First-principles data

Crystal  Case  Functional  Remark  Fermi level above the amorphous Si3N4 VBM at which charge states 0 and -1 have equal formation energy [eV]  Trap level (0/-1) below EC of a-Si3N4 [eV]  Fermi level above the amorphous SiO2 VBM at which charge states 0 and -1 have equal formation energy [eV]  Trap level (0/-1) below EC of a-SiO2 [eV]
substitutional B on the Si site near the Si3N4 surface covered with SiO2  at a depth of 0.8 Å in amorphous SiO2 from interface 2, with 1 N and 3 O nearest neighbors  HSE06  one site in one model; this method missed its lab check  0.36  4.08  2.70  4.78